Within r2SCAN, Pd₈AuTe₂ in C2/m is found to have an imaginary part of the interband dielectric function at 3 eV of 11 and an imaginary part of the interband dielectric function at 5 eV of 5.0.
YNi₂RhB in P4/mmm was studied in r2SCAN, where its 11 component of the elastic stiffness tensor in Voigt notation equals 262 GPa, its 12 component of the elastic stiffness tensor in Voigt notation equals 126 GPa, its 13 component of the elastic stiffness tensor in Voigt notation equals 105 GPa, its 33 component of the elastic stiffness tensor in Voigt notation equals 328 GPa, its 44 component of the elastic stiffness tensor in Voigt notation equals 13.5 GPa and its 66 component of the elastic stiffness tensor in Voigt notation equals 26.1 GPa.
La₄O₃N₂ in C2/m was studied in HSE06, where its theoretical band gap Eg equals 2.60 eV.
Within r2SCAN, BaMg₂ZnGe in I4mm is found to have a formation energy of -0.39 eV per atom.
Nb₂Pd₉Cu in P4/mmm was studied in r2SCAN, where its average Nb Bader charge equals 1.53 e, its average Pd Bader charge equals -0.37 e and its average Cu Bader charge equals 0.23 e.
FrK₄F₅ in C2/m was studied in r2SCAN, where its EFG tensor eigenvalue Vzz for Fr equals 15.8 ×10²¹ V/m² and its Fr-site field-gradient asymmetry parameter equals 0.78.
Within r2SCAN, Ni₂Cu₃Zn₂ in P1̄ is found to have a 24 component of the elastic stiffness tensor in Voigt notation of 10.3 GPa, a 25 component of the elastic stiffness tensor in Voigt notation of 9.2 GPa, a 26 component of the elastic stiffness tensor in Voigt notation of -35.6 GPa, a 34 component of the elastic stiffness tensor in Voigt notation of -20.1 GPa, a 35 component of the elastic stiffness tensor in Voigt notation of 18.2 GPa and a 36 component of the elastic stiffness tensor in Voigt notation of 18.6 GPa.
ScHfCu2Ge2 in P3m1 was studied in r2SCAN, where its EFG tensor eigenvalue Vzz for Sc equals -2.26 ×10²¹ V/m², its Sc-site field-gradient asymmetry parameter equals 0.00, its modulus of the scandium nuclear quadrupole coupling e²Qq/h equals 12.0 MHz, its highest-frequency Sc NQR line equals 2.57 MHz, its EFG tensor eigenvalue Vzz for Hf equals -11.8 ×10²¹ V/m² and its Hf-site field-gradient asymmetry parameter equals 0.00.
Within r2SCAN, ScTiPd4Al2 in P4/mmm is found to have a modulus of the titanium nuclear quadrupole coupling e²Qq/h of 2.51 MHz, a highest-frequency Ti NQR line of 0.538 MHz, an EFG tensor eigenvalue Vzz for Pd of 1.45 ×10²¹ V/m², a Pd-site field-gradient asymmetry parameter of 0.06, a modulus of the palladium nuclear quadrupole coupling e²Qq/h of 23.1 MHz and a highest-frequency Pd NQR line of 6.91 MHz.
Within r2SCAN, Cr₂Ni₆Rh in Fmmm is found to have a μ0M of 0.36 T and a spin polarization at EF of -18 %.
Within r2SCAN+rVV10, C6H10O3 in P-1 is found to have an energy above the ground-state hull of 134 meV/atom, an E_coh of 4.55 eV per atom and a D_calc of 1.41 g/cm³.
Within r2SCAN, La₅Pd₂Ga in I4/mcm is found to have a DOS at the Fermi level of 0.60 per eV per atom.
Ce₂Ac₂O₇ in Fd3̄m was studied in r2SCAN + spin-orbit coupling, where its magnitude of the valence-band spin splitting equals 0.00 meV, its linear-in-k valence-band spin-splitting parameter equals 0.00 eV Å, its spin splitting of the conduction band equals 0.00 meV and its CB spin-splitting coefficient α equals 0.00 eV Å.
Within r2SCAN+rVV10, SrHgNpI₆ in P312 is found to have a volume per atom of 46.3 A^3/atom.
Ba5In2Sb6 in Pbam was studied in r2SCAN+rVV10 shifted to the HSE06 gap, where its real part of the refractive index for E ∥ a at 589 nm equals 3.76, its real part of the refractive index for E ∥ b at 589 nm equals 3.69 and its nc(589 nm) equals 3.94.
BaPd₂In in R3̄m was studied in r2SCAN, where its plasma energy ħω_p equals 4.81 eV, its root mean square (RMS) electron velocity on the Fermi surface equals 6.69 ×10⁵ m/s, its ρ0 × λ equals 15.4 ×10⁻¹⁶ Ω m², its minimum plasma frequency equals 2.19 eV, its ħω_p (max) equals 5.69 eV and its resistivity–mean free path product along the best axis equals 11.4 ×10⁻¹⁶ Ω m².